DFT results

Q: What does r2SCAN+rVV10 give for a Ru atom (in HRu; bonded to H, and to 3 O of the surface) of the adsorbed product of the step O-Ru(C5H5)* + H2 → O-RuH* + CpH (earlier: RuCp2 binds at O-H and loses Cp as CpH) on (101) surface of α-cristobalite SiO2 with a single-silanol density of 4.9 nm⁻² (adsorbed at an areal density of 0.61/nm²) (remark: the product may have lower forms)?
A: The bond length Ru-H is 1.58 Å, the shortest bond length Ru-O (to the surface) is 2.04 Å, the longest bond length Ru-O (to the surface) is 2.37 Å and the height above the adsorbate-free surface's top heavy atom is 0.0 Å.